Simulation summary

compound; symmetry; theory; distance to the next valence band [eV]
ordered AgTe0.5S0.5; Cm; r2SCAN+rVV10; 0.81
InRbSb; C2/m; r2SCAN+rVV10; 0.57
RbSr4(BO3)3; Ama2; DFT (r2SCAN); 0.00
RbDyCdBr6; P-31c; r2SCAN+rVV10; 0.00
AlNaSi3O8; Pc; DFT (r2SCAN); 0.00
HfNaAsSe; R3m; DFT (r2SCAN); 0.00
HfAgCsSe3; P21/m; r2SCAN+rVV10; 0.31
Mg2Be3(PO4)3(OH)·6H2O; P63; DFT (r2SCAN); 0.00
Rb6BrCl2F3; C2/m; r2SCAN+rVV10; 0.14
Mo3Cs2O10; C2/c; DFT (r2SCAN); 0.00
W2Bi3SbO12; P1; DFT (r2SCAN); 0.61
InCs3S3; C2/m; r2SCAN+rVV10; 0.00
KAsSeO6; P312; DFT (r2SCAN); 0.01
HoRbSiSe4; P21/m; r2SCAN+rVV10; 0.29
ordered K0.75Na0.25Si; P21/c; DFT (r2SCAN); 0.00
GaIn2BiSe6; C2/c; r2SCAN+rVV10; 0.00
ZnCaBaSb2; Cmc21; r2SCAN+rVV10; 0.01
MgPa2Sb2N2; C2/m; DFT (r2SCAN); 0.16
ReMg3H7; P63/mmc; DFT (r2SCAN); 0.00
C15H17NO5S2; P21; r2SCAN+rVV10; 0.00
CuAsP; P21/c; DFT (r2SCAN); 0.26
SnThK2Te4; P2/m; r2SCAN+rVV10; 0.68
BiYSe3; R3m; r2SCAN+rVV10; 0.44
Be2CaN2; I4/mcm; DFT (r2SCAN); 0.24